r2SCAN+rVV10 on r2SCAN geometries gives decohesion at a (111) layer of rhodium atoms substituting for iridium in cubic Ir (space group Fm3̄m) (3.91 Rh per nm² or 1 per 4 primitive cells of the plane, neutral cell, cut between atomic planes 2.22 Å apart) (remark: not checked against measurements) an ideal work of separation to form two relaxed surfaces of 5.87 J m⁻².
r2SCAN+rVV10 on r2SCAN geometries gives cleavage through a sheet of La on Mo sites in the (100) plane of Mo (space group Im-3m) (2.52 La per nm² or 1 per 4 primitive cells of the plane, neutral cell, cut between atomic planes 1.58 Å apart) (remark: not checked against measurements; r2SCAN probably overstates the clean faces' magnetism) an ideal work of separation to form two relaxed surfaces of 5.35 J m⁻².